Computed values

Task: estimate the r2SCAN+rVV10 result for an inhibitor layer of butanethiol (bound by BuSH → C4H9S* + ½ H2) on Ru(0001) with 1 ML of H in fcc hollow sites (1.57 nm² cell, 0.6 molecules per nm²) (remark: this layer may not form).
Answer: work function 4.56 eV

Q: What does r2SCAN+rVV10 give for the reaction HfCp(OMe)3 → Hf(C5H5)(OMe)2* + OMe* (HfCp(OMe)3 = (cyclopentadienyl)trimethoxohafnium) at a full inhibitor layer of aniline (bound by aniline → C6H6N* + ½ H2; 2.7 per nm²) on clean tungsten (110) surface (1.48 nm² cell) (remark: not checked against measurements; from a constrained structure, not a true saddle)?
A: The E<sub>TS</sub> relative to the separated reactants is 2.15 eV, the E<sub>TS</sub> − E<sub>IS</sub>, with the adsorbed state as initial state (IS) is 3.06 eV and the transition-state energy difference between the inhibited and uninhibited surfaces (inhibited − uninhibited, each at its best site) is 5.46 eV.

Task: estimate the transition-state theory on r2SCAN+rVV10 result for tetraisopropoxohafnium adsorbed on a full inhibitor layer of acetic acid (bound by AcOH → C2H3O2* + ½ H2; 6.7 per nm²), less one molecule per cell, on bare Cu(111) (1.48 nm² cell) (remark: not checked against measurements; with estimated vibrations).
Answer: Arrhenius parameter E<sub>a</sub> of molecular desorption at 250 °C 0.79 eV, base-10 logarithm of the Arrhenius A factor for non-dissociative desorption in s⁻¹ at 250 °C 19.9, log10 of the molecular desorption rate constant in s⁻¹ at 150 °C 10.4 and log10 of the molecular desorption rate constant in s⁻¹ at 250 °C 12.2

Task: estimate the transition-state theory on r2SCAN+rVV10 result for the reaction [C4H9S]* + ZnEt2 → Et* + [C4H9S]ZnEt (ZnEt2 = diethylzinc) at a full inhibitor layer of butanethiol (bound by BuSH → C4H9S* + ½ H2; 5.6 per nm²), less one molecule per cell, on clean TiN(100) surface (1.78 nm² cell, gas at 10 Pa) (remark: not checked against measurements; the reference layer relaxed to a lower form; with estimated vibrations).
Answer: log10 of the site-normalized net reaction rate in s⁻¹ at 150 °C, with competing channels neglected -7.3, log10 of the site-normalized net reaction rate in s⁻¹ at 250 °C, with competing channels neglected -5.0 and log10 of the site-normalized net reaction rate in s⁻¹ at 350 °C, with competing channels neglected -3.5

Q: What does rev-vdW-DF2//r2SCAN+rVV10 give for the reaction [C4H9S]* + Hf(NMe2)4 → NMe2* + [C4H9S]Hf(NMe2)3 (Hf(NMe2)4 = tetrakis(dimethylamido)hafnium) at a full inhibitor layer of butanethiol (bound by BuSH → C4H9S* + H*; 0.8 per nm²) on bare noncrystalline HfO<sub>2</sub> (1.19 nm² cell) (remark: not checked against measurements; one patch of a glass that a learned potential made)?
A: The reaction energy including product desorption, relative to the separated reactants is 0.18 eV.

Q: What does r2SCAN+rVV10 give for the reaction O-H* + HfCl4 → O-HfCl3* + HCl at a full inhibitor layer of butanethiol (bound by BuSH + OH* → C4H9S* + H2O; 3.8 per nm²), less one molecule per cell, on non-crystalline RuO<sub>2</sub> skin on Ru(0001) carrying 3.8 OH groups per nm² (native oxide of ruthenium, modelled) (1.57 nm² cell) (remark: not checked against measurements; its electronic state is in doubt; one patch of a glass that a learned potential made; the reference layer relaxed to a lower form)?
A: The E<sub>TS</sub> relative to the separated reactants is -0.68 eV, the E<sub>TS</sub> − E<sub>IS</sub>, with the adsorbed state as initial state (IS) is 1.07 eV, the transition-state energy difference between the inhibited and uninhibited surfaces (inhibited − uninhibited, each at its best site) is 0.67 eV, the reaction energy from the separated reactants to the adsorbed products is -0.91 eV and the reaction energy including product desorption, relative to the separated reactants is -0.58 eV.

Task: estimate the transition-state theory on ωB97M-V//r2SCAN+rVV10 result for (ethylcyclopentadienyl)(pyrrolyl)ruthenium adsorbed on a full inhibitor layer of (dimethylamino)trimethylsilane (bound by SiMe3(NMe2) + H* → SiC3H9* + C2H7N; 2.8 per nm²) on amorphous SiO<sub>2</sub> with 4.1 OH per 100 Å² of surface (1.45 nm² cell, gas at 10 Pa) (remark: not checked against measurements; one patch of a glass that a learned potential made; the slab has a lower form; with estimated vibrations).
Answer: base-10 logarithm of the equilibrium fractional coverage of the intact adsorbate at 250 °C, without reactions -7.6

Q: What does transition-state theory on HSE06-D3(BJ)//r2SCAN+rVV10 give for bis(ethylcyclopentadienyl)ruthenium adsorbed on hydroxylated rutile SnO<sub>2</sub> (110) slab with 4.7 terminal OH/nm² and 4.7 bridging OH/nm² (1.29 nm² cell) (remark: not checked against measurements; an electron probably moves on adsorption; sensitive to the slab's thickness)?
A: The Arrhenius parameter E<sub>a</sub> of molecular desorption at 250 °C is 0.80 eV, the log10 of the molecular desorption rate constant in s⁻¹ at 150 °C is 7.8, the log10 of the molecular desorption rate constant in s⁻¹ at 250 °C is 9.6, the log10 of the molecular desorption rate constant in s⁻¹ at 350 °C is 10.8 and the log10 of the molecular desorption rate constant in s⁻¹ at 450 °C is 11.7.

Task: estimate the r2SCAN+rVV10 result for the reaction O-[C6H12BO2]* + MoCl5 → O-MoCl4* + [C6H12BO2]Cl at a full inhibitor layer of pinacolborane (bound by HBpin + H* → BC6H12O2* + H2; 2.7 per nm²), less one molecule per cell, on amorphous Al2O3 with 7.2 OH per nm² (1.11 nm² cell) (remark: an unconfirmed saddle; one patch of a glass that a learned potential made; the slab has a lower form).
Answer: Bader net atomic charge of the reacting O at the saddle point -1.11 e, Bader net atomic charge of the reacting B at the saddle point 2.31 e, Bader net atomic charge of the reacting Mo at the saddle point 2.26 e and Bader net atomic charge of the reacting Cl at the saddle point -0.73 e

Task: estimate the optB88-vdW//r2SCAN+rVV10 result for the reaction C4H10O3P* + H2O → BuPO3H2 + OH* at a full inhibitor layer of butylphosphonic acid (bound by BuPO3H2 + OH* → PC4H10O3* + H2O; 1.4 per nm²) on a-WO<sub>3</sub> surface (4.1 OH nm⁻²) representing the native oxide of tungsten (1.46 nm² cell) (remark: r2SCAN+rVV10 missed its lab check on layers' densities and losses; one patch of a glass that a learned potential made).
Answer: reaction energy from the separated reactants to the adsorbed products -0.04 eV, reaction energy including product desorption, relative to the separated reactants 1.39 eV and desorption energy of the gaseous by-product 1.42 eV

Q: What does optB88-vdW//r2SCAN+rVV10 give for the reaction [C4H9S]* + HfCl4 → Cl* + [C4H9S]HfCl3* at a full inhibitor layer of butanethiol (bound by BuSH → C4H9S* + ½ H2; 5.0 per nm²), less one molecule per cell, on Mo(110), with half a layer of O in threefold hollows (2×1) (1.82 nm² cell) (remark: not checked against measurements; the reference layer relaxed to a lower form)?
A: The reaction energy from the separated reactants to the adsorbed products is -1.43 eV and the reaction energy including product desorption, relative to the separated reactants is 1.81 eV.

Q: What does transition-state theory on optB88-vdW//r2SCAN+rVV10 give for the reaction RuH(dmpd)* + H2 → RuH2* + Hdmpd on Si(100)-(2×1), with one H on each dimer atom, carrying the product of Si-H* + Ru(dmpd)2 → Si-Ru(dmpd)* + Hdmpd (with further changes of bonds) (1.18 nm² cell, gas at 10 Pa) (remark: not checked against measurements; a higher saddle may lie on the way; includes a rearrangement of the surface; other bonds change too; the precursor's own reaction is doubtful)?
A: The Arrhenius activation energy referenced to the adsorbed state at 250 °C is 0.97 eV, the common logarithm of the forward reaction rate coefficient (per second, from the adsorbed state) at 250 °C is 5.5 and the log10 of the site-normalised forward rate (s⁻¹) at 250 °C, reverse step neglected is -4.7.

Task: estimate the r2SCAN+rVV10 result for the reaction O-[C4H12NSi]* + Ru(EtCp)2 → O-Ru(EtCp)* + [C4H12NSi]EtCp (Ru(EtCp)2 = bis(ethylcyclopentadienyl)ruthenium) at a full inhibitor layer of bis(dimethylamino)dimethylsilane (bound by SiMe2(NMe2)2 + H* → SiC4H12N* + C2H7N; 2.0 per nm²), less one molecule per cell, on OH-terminated a-MoO<sub>3</sub> (4.1 OH/nm²) as a model for molybdenum native oxide (1.46 nm² cell) (remark: not checked against measurements; from a constrained structure, not a true saddle; its electronic state is in doubt; one patch of a glass that a learned potential made; the adsorbed precursor is ionized, so this holds only at about one per cell).
Answer: E<sub>TS</sub> − E<sub>IS</sub>, with the adsorbed state as initial state (IS) 3.46 eV

Task: estimate the transition-state theory on optB88-vdW//r2SCAN+rVV10 result for the reaction Ru(tmm)(CO)3 → Ru(tmm)(CO)2* + CO* (Ru(tmm)(CO)3 = tricarbonyl(trimethylenemethane)ruthenium) at a full inhibitor layer of butanethiol (bound by BuSH → C4H9S* + H*; 4.4 per nm²) on NiSi(010) (bare, space group Pnma, shortest axis b) (1.13 nm² cell, gas at 10 Pa) (remark: not checked against measurements; a by-product's leaving isn't counted; the product can fall back, so it assumes a further step that takes 1 s; the slab has a lower form; with estimated vibrations).
Answer: log10 of the site-normalized net reaction rate in s⁻¹ at 150 °C, with competing channels neglected -28.0, log10 of the site-normalized net reaction rate in s⁻¹ at 250 °C, with competing channels neglected -25.6 and log10 of the site-normalized net reaction rate in s⁻¹ at 350 °C, with competing channels neglected -24.0